Simulation summary

## Mg7Sn (space group No. 225), +1% isotropic strain within the (001) plane
r2SCAN results
mass per unit volume: 2.641 g/cm^3
average nearest-neighbour interatomic distance: 3.169 Å
shortest Mg–neighbor distance in the first coordination shell: 3.169 Å
d_max from Mg to its first coordination shell: 3.199 Å
ε_zz (z normal to the (001) plane): -0.910 %

## InN (space group No. 216)
r2SCAN results
mass per unit volume: 6.828 g/cm^3
average nearest-neighbour interatomic distance: 2.167 Å
lattice parameter a: 5.004 Å
minimum distance from In to any other atom: 2.167 Å
observed: density 6.97 g/cm³ (cubic, X-ray), a = 4.98 Å (3C, 298 K)

## CuAg2Se (space group C2/m)
r2SCAN results
mass per unit volume: 8.216 g/cm^3
average nearest-neighbour interatomic distance: 2.560 Å
lattice parameter a: 6.042 Å
length of lattice vector b: 11.98 Å
c-axis length: 4.383 Å
β (conventional cell): 114.1 degrees

## Ag2CdSnSTe3 (space group No. 8), Cm ordered phase, 50% dissimilar pairs
HSE06 results
mass per unit volume: 5.658 g/cm^3
average nearest-neighbour interatomic distance: 2.620 Å
lattice parameter a: 12.45 Å
length of lattice vector b: 9.061 Å
c-axis length: 8.966 Å
β (conventional cell): 91.00 degrees